First-principles data

Crystal  Case  Theory  Remark  Result
H_i in the interfacial region of Al2O3 on Si(001)  0.2 Å into the Si from interface 2, the lower (001) face of Si against Al2O3, bonded to 1 O at charge +1, bonded to 1 Si at charge -1  HISS  one site in one model; not converged with the cell's size; its depth differs with its charge; the same calculation in HSE06 missed its lab check  effective correlation energy U (charge 0) -1.20 eV
bare Ir(111) surface  C atom (bonded to 3 H and C; C-C 1.50 Å) of intact adsorbed acetylacetone (enol), at a coverage of 0.98/nm²  r2SCAN ΔSCF on r2SCAN+rVV10 geometries  not checked against measurements  core-level C 1s binding-energy shift (relative to C bonded to 3 H and C in gaseous Hacac, 1.49 Å from its heavy neighbour, after adding the adsorbate-free surface's work function) -1.30 eV; initial-state part of the C 1s shift (relative to C bonded to 3 H and C in gaseous Hacac, 1.49 Å from its heavy neighbour, after adding the adsorbate-free surface's work function) 1.04 eV; final-state (screening) part of the C 1s shift (relative to C bonded to 3 H and C in gaseous Hacac, 1.49 Å from its heavy neighbour, after adding the adsorbate-free surface's work function) -2.34 eV
Ti(N(CH3)2)2(HCl)(NH2)Cl adsorbed on N/Ti-terminated TiN(100)  -  rev-vdW-DF2  -  longest Ti-Cl bond length within the adsorbate 2.94 Å; Cl-H bond length within the adsorbate 1.32 Å
Hf0.5Zr0.5O2 + 6.25 at.% Gd (cation basis), orthorhombic Pbca, antipolar, with 1.56% of O sites empty to balance the dopant charge  epitaxial constraint: polar phase (111), biaxial strain -3%, orientation of lowest energy for this phase, 1 SQS, Hf15Zr15Gd2O63  r2SCAN+rVV10  not checked against measurements  energy relative to the polar Pca21 film -11.3 meV per formula unit